Computed values

## NbZr₂LaO₈ (I4̄, no. 82), Laᵢ (q = 0) defect, 24-atom simulation cell, with respect to the elemental phases
HSE results
remark: doubtful: it includes the strain energy of another functional's geometry
defect formation energy: 3.95 eV

## Au₃Ni(110) slab (P4/mmm, no. 123), d_slab = 8.2 Å
r²SCAN results
work function: 5.15 eV